At the SevenNet-l3i5 (machine-learned potential) level, tetragonal Cl$_8$Cs$_3$I$_4$KTe$_2$ in P-4m2 (remark: doubtful: the cell and its end members may not have kept one structure) shows an energy of mixing from Cs2TeCl4I2 and K2TeCl4I2 in the I4/mmm structure of 2.025 meV/atom.